orthorhombic Sc₂Mo₃O₁₂, C-on-O substitution, 8d: 0.17, 0.36, 0.2
functional: HSE06
remark: further charges may be stable
trap level Et − Ev (+4/+3): 1.67 eV
trap depth Ec − Et (+4/+3): 3.47 eV
trap level Et − Ev (+3/+2): 2.64 eV
trap depth Ec − Et (+3/+2): 2.50 eV
trap level Et − Ev (+2/+1): 3.39 eV
trap depth Ec − Et (+2/+1): 1.75 eV

smirnite (Bi₂O₂(TeO₃)), Sn-on-Bi substitution, Wyckoff 4c, x = 0.38, y = 0.25, z = 0.48
functional: r2SCAN+rVV10 with HSE06 band edges
trap level Et − Ev (+1/−1): 2.17 eV
trap depth Ec − Et (+1/−1): 0.97 eV

trigonal SrZn₂As₂ [P3̄m1, No. 164], Al-on-Zn substitution
functional: r2SCAN with HSE06 band edges
trap level Et − Ev (+1/0): 1.14 eV
trap depth Ec − Et (+1/0): 0.01 eV

yttrium aluminum garnet (Y₃Al₅O₁₂), Zr-on-Y substitution
functional: HSE06
trap level Et − Ev (+1/0): 4.95 eV
trap depth Ec − Et (+1/0): 1.35 eV
trap level Et − Ev (0/−1): 6.25 eV
trap depth Ec − Et (0/−1): 0.05 eV

monoclinic LaTaO₄, O-site vacancy, at (0.16, -0.01, 0.14) on a 4e lattice site
functional: DD-RSH-CAM
remark: further charges may be stable
trap level Et − Ev (+2/+1): 4.76 eV
trap depth Ec − Et (+2/+1): 1.42 eV
trap level Et − Ev (+1/0): 5.01 eV
trap depth Ec − Et (+1/0): 1.17 eV

LaBiCu2O2S2 [P4mm], F on S's site, site 1b at 0.5 0.5 0.83
functional: r2SCAN with HSE06 band edges
trap level Et − Ev (+1/0): 1.42 eV
trap depth Ec − Et (+1/0): 0.00 eV

orthorhombic HfO₂ [Pca2₁, No. 29], defect pair of a Si-on-Hf substitution and a Ti-on-Hf substitution
functional: r²SCAN
remark: the host may rearrange around Si_Hf–Ti_Hf(+2)
trap level Et − Ev (+2/+1): 0.00 eV

baddeleyite-type TiO2 [P21/c], interstitial Ti
functional: r2SCAN with HSE06 band edges
remark: further charges may be stable
trap level Et − Ev (+4/+3): 2.10 eV
trap depth Ec − Et (+4/+3): 1.74 eV
trap level Et − Ev (+3/+2): 2.72 eV
trap depth Ec − Et (+3/+2): 1.12 eV
trap level Et − Ev (+2/+1): 2.93 eV
trap depth Ec − Et (+2/+1): 0.91 eV

orthorhombic HfSnO₄ [Cmmm, No. 65], Al-on-Sn substitution
functional: r2SCAN with HSE06 band edges
remark: further charges may be stable
trap level Et − Ev (0/−1): 0.97 eV
trap depth Ec − Et (0/−1): 3.15 eV

orthorhombic HgCd₂Se₂S [Cmc2₁, No. 36], N-on-S substitution
functional: r2SCAN+rVV10 with HSE06 band edges
trap level Et − Ev (0/−1): 0.08 eV
trap depth Ec − Et (0/−1): 1.12 eV

orthorhombic Ca₂BiVO₆ [Cmc2₁, No. 36], Ca-on-Bi antisite defect
functional: r2SCAN with HSE06 band edges
remark: further charges may be stable
trap level Et − Ev (0/−1): 1.07 eV
trap depth Ec − Et (0/−1): 3.13 eV

orthorhombic NaAgZnF₄ [Imma, No. 74], F-site vacancy, 8i site at (0.23, 0.25, 0.04)
functional: HSE06
trap level Et − Ev (+1/−1): 3.19 eV
trap depth Ec − Et (+1/−1): 0.59 eV

MgTe [F-43m], Pr on Mg's site
functional: r2SCAN+rVV10 with HSE06 band edges
remark: further charges may be stable; 4f levels left out
trap level Et − Ev (+1/0): 2.48 eV
trap depth Ec − Et (+1/0): 0.85 eV

monoclinic Al₂Te₅ [C2/m, No. 12], Te-site vacancy, 4i site at (0.41, 0, 0.12)
functional: DD-RSH-CAM
trap level Et − Ev (0/−2): 1.01 eV
trap depth Ec − Et (0/−2): 0.46 eV

Be2Si2As3P [C2], Li on Be's site
functional: DD-RSH-CAM
trap level Et − Ev (0/−1): 0.05 eV
trap depth Ec − Et (0/−1): 1.60 eV

orthorhombic Ga₅As₃Se₃ [Pmm2, No. 25], N-on-Se substitution, Wyckoff position 2h (0.5, 0.35, 0.28)
functional: r2SCAN+rVV10 with HSE06 band edges
remark: further charges may be stable
trap level Et − Ev (0/−1): 0.49 eV
trap depth Ec − Et (0/−1): 0.98 eV